First-principles data

[r²SCAN] InGaZnO4 (amorphous, low density, 4.75 g/cm³), Ga atom (neighbours O at 1.82, 1.83 and 1.85 Å; H at 1.62 Å; nearest metal Zn at 3.16 Å; 1.62 Å from the defect) at an O vacancy holding one H (charge -1; as H on metal; the missing O was bonded to 2 In and 1 Ga; nearest metals Ga at 1.7 Å, In at 1.9 Å, Ga at 3.3 Å, Zn at 3.6 Å and In at 3.7 Å) (remark: not checked against measurements; a learned potential made the glass; it may ionize in a larger cell; metals trap two of the electrons, and in HSE06 such forms are almost never as stable as charge +1; without the cell's charged background, about 0.2 eV higher per unit of positive charge; with the core hole its sign may differ): initial-state Ga 1s core-level binding energy shift relative to the Ga average in the defect-free film = -0.10 eV, Ga 1s binding energy shift without final-state effects, relative to the same atom in the absence of the defect = 0.08 eV